Simulation summary

clean Si(001)-2×1, band of the antisymmetric deformation of SiH3 bonded to Sn (2 modes per cell) at the reacting site after the step SiH4(g) → SiH3* + H* (at the two atoms of one dimer (bare Si and bare Sn)), 2.4 nm² cell / rev-vdW-DF2 (remark: not checked against measurements; the product may have lower forms) / infrared intensity (per cell, field normal to the surface): 7.8 km/mol